Crystal & Case & Theory & Remark & Infrared intensity per cell for polarization perpendicular to the surface [km/mol] \\
\hline
α-cristobalite SiO2(101) surface with 4.9 single silanol groups per nm² & band of the Mo-O stretch of O bonded to Mo (the lower in wavenumber of 2 such; one mode per cell) at the reacting site after the step O-SiMe3* + MoO2Cl2 → O-MoO2Cl* + SiMe3Cl (earlier: SiMe3(NMe2) binds at O-H and loses NMe2 as HNMe2), lateral cell size 1.6 nm² & PBEsol & not checked against measurements; the product may have lower forms & 30 \\